HgBr [P6₃mc] / LDA (remark: doubtful) / density of states within about 0.2 eV of the Fermi level: 0.413 states/eV per atom / mean Fermi velocity: 3.970 10⁵ m/s
W₂O₃Te₃ [Cmmm] / r2SCAN / density of states within about 0.2 eV of the Fermi level: 0.422 states/eV per atom
cubic perovskite BaRuO₃ [Pm-3m], at 2 GPa / PBEsol / density of states within about 0.2 eV of the Fermi level: 0.713 states/eV per atom / spin polarisation near the Fermi level: 3.16 % / largest spin moment on one atom: 0.563 μB
NbSnS₂Se₂ [P3m1] / vdW-DF-cx / density of states within about 0.2 eV of the Fermi level: 0.418 states/eV per atom